DFT results

the reaction between adsorbed Al(CH3CH(CH2)CH3)3Cl and adsorbed TaCl4 that yields adsorbed Al(CH3CH(CH2)CH3)2Cl and adsorbed Ta(CH3CH(CH2)CH3)Cl4 on the Al-terminated (110) surface of Al3Ta was studied in harmonic transition-state theory on RPBE//rev-vdW-DF2 (remark: the program warned about an electronic state; the surface itself rearranges), where its log10 of the forward rate constant in s⁻¹ at 200 °C, per site at unit coverages equals -11.5, its log10 of the forward rate constant in s⁻¹ at 300 °C, per site at unit coverages equals -7.5 and its log10 of the forward rate constant in s⁻¹ at 400 °C, per site at unit coverages equals -4.6.